Computed values

ordered GaSe$_{0.5}$S$_{0.5}$ (space group P3m1), 2D form, 2-layer slab; r2SCAN+D4; E$_{vac}$ − E$_{CBM}$ 3.68 eV
Si$_{5}$CGe$_{4}$(100) slab (space group Imm2), 3.7 Å thick film; PBEsol0; E$_{vac}$ − E$_{CBM}$ 4.02 eV
ThTe3 (space group P21/m), sheet, 1 layer; HSE; E$_{vac}$ − E$_{CBM}$ 4.48 eV
antifluorite Na2S (space group Fm-3m), (110) surface, 11.6 Å film; GGA-PBE; E$_{vac}$ − E$_{CBM}$ 2.38 eV
HfO$_{2}$, (001)-oriented slab, ≈8 Å thick, O → Se substitution at the outermost O sites; r²SCAN; E$_{vac}$ − E$_{CBM}$ 4.83 eV
beta-cristobalite SiO$_{2}$(110) slab (space group I$\bar{4}$2d), 12.5 Å thick film; GGA-PBE; E$_{vac}$ − E$_{CBM}$ 4.48 eV [experimental value: SiO2 (amorphous): electron affinity = 0.9 eV (300 K, approximate)]
LiGaO$_{2}$(001) slab (space group P4$_{1}$2$_{1}$2), 9.6 Å thick film; GGA-PBEsol; E$_{vac}$ − E$_{CBM}$ 3.73 eV
In$_{5}$GaSe$_{6}$ (space group Cm), 2D form, 2-layer slab; rVV10 (remark: doubtful); E$_{vac}$ − E$_{CBM}$ 4.94 eV
In$_{3}$PAsSb(11$\bar{2}$0) slab (space group P3m1), 8.7 Å thick film; GGA-PBEsol; E$_{vac}$ − E$_{CBM}$ 3.98 eV
RbAsF6 (space group R-3), (11-20) surface, 7.6 Å film; r²SCAN; E$_{vac}$ − E$_{CBM}$ 3.36 eV
ordered Al$_{0.5}$In$_{0.25}$Ga$_{0.25}$Te$_{0.25}$Se$_{0.75}$ (space group Cm), 2D form, 4-layer slab; optB88-vdW (remark: doubtful); E$_{vac}$ − E$_{CBM}$ 5.07 eV
ordered ZnS$_{0.4}$Se$_{0.4}$Te$_{0.2}$(010) slab (space group Imm2), 8.0 Å thick film; GGA-PBEsol; E$_{vac}$ − E$_{CBM}$ 3.71 eV
rhombohedral perovskite LaAlO$_{3}$(11$\bar{2}$0) slab, 10.7 Å thick film; GGA-PBEsol; E$_{vac}$ − E$_{CBM}$ 2.55 eV
ZrSiO4 (space group I41/amd), (110) surface, 9.4 Å film; GGA-PBEsol; E$_{vac}$ − E$_{CBM}$ 3.56 eV
WSeTe (space group Imm2), 2D form, 1-layer; optB86b-vdW; E$_{vac}$ − E$_{CBM}$ 3.81 eV
β-Si$_{3}$N$_{4}$(0001) slab, 7.3 Å thick film; HSEsol; E$_{vac}$ − E$_{CBM}$ 3.51 eV [experimental value: Si3N4 (amorphous): electron affinity = 2 eV]